Calculations on the etch step (*O)2SiF2 + FNO(g) → (*O)SiF3 + *ONO (FNO breaking the Si-O back bond; once the site has reacted with 1 HF) on F/α-cristobalite SiO₂(101) at a coverage of 4.9 nm⁻² (1.63 nm² supercell) with transition-state theory on RPBE//r2SCAN+rVV10 (remark: r2SCAN+rVV10 missed its lab check on barriers; a lower path may exist) yield a log10 of the rate of crossing the barrier in s⁻¹ (from the gas at 1 Torr, per free site, 25 °C) of -16.9, a log10 of the rate of crossing the barrier in s⁻¹ (from the gas at 1 Torr, per free site, 250 °C) of -9.4 and a log10 of the rate of crossing the barrier in s⁻¹ (from the gas at 1 Torr, per free site, 600 °C) of -5.2.
With transition-state theory on rev-vdW-DF2//r2SCAN+rVV10, we obtain for the reaction SiH3CH3(g) → SiH3* + CH3* (dissociative adsorption) at the two atoms of one dimer (bare Si and bare Si) on H/Si(001)-(2×1), H-covered everywhere but the reaction site (surface cell area 2.36 nm²) (remark: r2SCAN+rVV10 missed its lab check on barriers) a log10 of the rate of crossing the barrier in s⁻¹ (from the gas at 1 Torr, per free site, 400 °C) of -4.4, a log10 of the rate of crossing the barrier in s⁻¹ (from the gas at 1 Torr, per free site, 600 °C) of -2.9, a log10 of the rate of crossing the barrier in s⁻¹ (from the gas at 1 Torr, per free site, 800 °C) of -1.8, a log10 of the rate of crossing the barrier in s⁻¹ (from the gas at 1 Torr, per free site, 1000 °C) of -1.1, a log10 of the rate constant of crossing the barrier in s⁻¹ (from the adsorbed state, 400 °C) of 3.3 and a log10 of the rate constant of crossing the barrier in s⁻¹ (from the adsorbed state, 600 °C) of 5.4.